Calculated properties

1. a shorted capacitor of wurtzite GaN (0001) between B-ended ZrB2(0001) electrodes, 8 cation planes thick, AlB2-type ZrB2 strained to fit the film, abrupt single-domain model, planes counted from the interface that the polarization points away from: r2SCAN+rVV10 (remark: not checked against measurements) out-of-plane polar cation–anion displacement δ<sub>z</sub> in cation plane 7 0.66 Å, out-of-plane polar cation–anion displacement δ<sub>z</sub> in cation plane 8 0.68 Å